Calculated properties

VGaCGe (space group P3m1, #156) by PET-OMat-S (machine-learned potential) (remark: without LO-TO splitting) => highest phonon wavenumber at q = 0 (without LO–TO splitting) 866 cm-1